Computed values

compound & case & method & remark & IR intensity per cell with the field normal to the surface [km/mol] \\
\hline
α-cristobalite SiO2(101) with 4.9 single silanols per nm² & band of the skeletal bend at CH bonded to two C and Hf (the lower in wavenumber of 2 such; 4 modes per cell) at the reacting site after the step O-Hf(C5H5)2Cl* + H2O → O-Hf(C5H5)2(OH)* + HCl (earlier: HfCp2Cl2 binds at O-H and loses Cl as HCl), 1.6 nm² cell & r²SCAN+rVV10 & not checked against measurements; the product may have lower forms & 1.3 \\